Formula; Space group; System; Method; Remark; ΔE relative to the FM-initialized calculation [meV per Fe atom]
ScFe6Ge6; P6/mmm; no spin; PBEsol; doubtful: it includes the strain energy of another functional's geometry; 144.4
FePd2Pt; #69; nonmagnetic calculation; r²SCAN; doubtful: it includes the strain energy of another functional's geometry; 1980
ordered K0.5Na0.5Fe2As2; #65; nonmagnetic calculation; PBEsol; doubtful: it includes the strain energy of another functional's geometry; 36.55
Fe6GaSn; P-6m2; spins alternating (0001) planes; SCAN; doubtful: it includes the strain energy of another functional's geometry; 242.8
LuFe6Ge3Si3; #187; nonmagnetic calculation; PBEsol; -; 123.2
KFeCl4; #14; nonmagnetic calculation; r²SCAN; -; 2733
Na2FeCdAs2; #115; nonmagnetic calculation; r²SCAN; doubtful: it includes the strain energy of another functional's geometry; 1685
hexagonal Fe3Sn; -; alternating spin-up and spin-down (0001) planes; LAK; doubtful: it includes the strain energy of another functional's geometry; 291.7